Simulation summary

Sc4CuC2 in Cmcm / r2SCAN / elastic constant C44 33.8 GPa / elastic constant C55 56.7 GPa / elastic constant C66 66.8 GPa
Ca2B8O13(OH)2 in P-1 / r2SCAN / elastic constant C24 0.2 GPa / elastic constant C25 5.4 GPa / elastic constant C26 -8.4 GPa / elastic constant C34 -2.7 GPa / elastic constant C35 14.6 GPa / elastic constant C36 -15.8 GPa
AgTaO7Se2 in Cmcm / r²SCAN+rVV10 / elastic constant C11 63.5 GPa / elastic constant C12 36.5 GPa / elastic constant C13 22.8 GPa / elastic constant C22 64.5 GPa / elastic constant C23 23.6 GPa / elastic constant C33 232 GPa
NbVO4 in Cmm2 / r²SCAN+U / elastic constant C11 475 GPa / elastic constant C12 54.8 GPa / elastic constant C13 209 GPa / elastic constant C22 312 GPa / elastic constant C23 115 GPa / elastic constant C33 337 GPa
SnNi4Mg in F-43m / r2SCAN / elastic constant C11 208 GPa / elastic constant C12 126 GPa / elastic constant C44 57.1 GPa
HgCuSeCl in Pbam / r2SCAN / elastic constant C44 10.9 GPa / elastic constant C55 8.3 GPa / elastic constant C66 14.2 GPa
C8H13Br2NO4 in P2_1 / r²SCAN+rVV10 / elastic constant C46 -0.2 GPa
Pt5YSi in P4/mmm / r2SCAN / elastic constant C11 290 GPa / elastic constant C12 188 GPa / elastic constant C13 138 GPa / elastic constant C33 319 GPa / elastic constant C44 64.4 GPa / elastic constant C66 129 GPa
Ca2ZnGa3Al4 in P-4m2 / r2SCAN / elastic constant C11 96.3 GPa / elastic constant C12 59.2 GPa / elastic constant C13 31.2 GPa / elastic constant C33 152 GPa / elastic constant C44 31.5 GPa / elastic constant C66 33.9 GPa
Ti2FeCo2IrAl2 in P-4m2 / r2SCAN / elastic constant C11 346 GPa / elastic constant C12 68.1 GPa / elastic constant C13 129 GPa / elastic constant C33 309 GPa / elastic constant C44 133 GPa / elastic constant C66 70.7 GPa
Nb4GaTe8 in R3m / r²SCAN+rVV10 / elastic constant C11 103 GPa / elastic constant C12 46.4 GPa / elastic constant C13 36.4 GPa / elastic constant C33 112 GPa / elastic constant C44 26.0 GPa / elastic constant C14 -5.5 GPa
SnAgPdCa in F-43m / r2SCAN / elastic constant C11 99.9 GPa / elastic constant C12 67.3 GPa / elastic constant C44 23.0 GPa
InMnTl2O6 in P1 / r2SCAN / elastic constant C45 -2.4 GPa / elastic constant C46 -8.0 GPa / elastic constant C56 -2.7 GPa
ZnNb4C2As in P-6m2 / r2SCAN / elastic constant C11 334 GPa / elastic constant C12 94.7 GPa / elastic constant C13 125 GPa / elastic constant C33 276 GPa / elastic constant C44 132 GPa
Ni7Hf in Fm-3m / r2SCAN / elastic constant C11 268 GPa / elastic constant C12 164 GPa / elastic constant C44 123 GPa
Nb3NiAl3Ge2 in P-62m / r2SCAN / elastic constant C11 253 GPa / elastic constant C12 137 GPa / elastic constant C13 120 GPa / elastic constant C33 259 GPa / elastic constant C44 103 GPa
ErK3Cl6 in P2_1/c / r²SCAN+rVV10 / elastic constant C44 8.9 GPa / elastic constant C55 7.6 GPa / elastic constant C66 10.6 GPa / elastic constant C15 0.0 GPa / elastic constant C25 0.7 GPa / elastic constant C35 0.3 GPa
AlZn2ZrHf in Amm2 / r2SCAN / elastic constant C11 168 GPa / elastic constant C12 90.6 GPa / elastic constant C13 76.3 GPa / elastic constant C22 211 GPa / elastic constant C23 65.5 GPa / elastic constant C33 218 GPa
MgNi3In2 in Cmmm / r2SCAN / elastic constant C11 207 GPa / elastic constant C12 48.6 GPa / elastic constant C13 113 GPa / elastic constant C22 199 GPa / elastic constant C23 112 GPa / elastic constant C33 146 GPa
SnMnS4 in P2/m / r²SCAN+rVV10 / elastic constant C44 7.9 GPa / elastic constant C55 10.2 GPa / elastic constant C66 52.4 GPa / elastic constant C15 4.2 GPa / elastic constant C25 -3.8 GPa / elastic constant C35 0.6 GPa
In4SeS3 in Pmn21 / r²SCAN+rVV10 (remark: elastically unstable) / elastic constant C44 -6.6 GPa / elastic constant C55 8.3 GPa / elastic constant C66 -8.8 GPa
Pd2Ti3Si3 in Cmcm / r2SCAN / elastic constant C44 85.8 GPa / elastic constant C55 104 GPa / elastic constant C66 97.7 GPa
CuP2S6 in C2/c / r2SCAN / elastic constant C11 42.7 GPa / elastic constant C12 33.0 GPa / elastic constant C13 17.4 GPa / elastic constant C22 40.3 GPa / elastic constant C23 18.0 GPa / elastic constant C33 50.7 GPa
Co(BrO4)2·6H2O in P-3m1 / r²SCAN+rVV10 / elastic constant C11 66.2 GPa / elastic constant C12 29.1 GPa / elastic constant C13 13.5 GPa / elastic constant C33 17.4 GPa / elastic constant C44 12.7 GPa / elastic constant C14 -3.4 GPa